r2SCAN+rVV10 predicts that the band of the antisymmetric C-H stretch of CH3 bonded to Ge (2 modes per cell) at the reacting site after the step SiH3CH3(g) → SiH3* + CH3* (at the two atoms of one dimer (bare Ge and bare Ge)) on otherwise H-terminated Si(001)-2×1 (2.4 nm² supercell) (remark: not checked against measurements; this method's intensities are noisy on Si and Ge, and weak ones by twofold or more; the product may have lower forms) has an IR intensity per cell from the dynamic dipole normal to the surface of 0.1 km/mol.
r2SCAN+rVV10 gives the band of the bend of CH bonded to two C and Ru (mixed with the C-C stretch of CH bonded to two C and Ru; the 4th highest in wavenumber of 5 such; 2 modes per cell) at the reacting site after the step O-H* + Ru(EtCp)(dmpd) → O-Ru(EtCp)* + Hdmpd (dmpd = 2,4-dimethylpentadienyl) on α-cristobalite SiO2(101) surface with 4.9 single silanol groups per nm² (1.6 nm² supercell) (remark: not checked against measurements; the product may have lower forms) an IR intensity per cell from the dynamic dipole normal to the surface of 42 km/mol.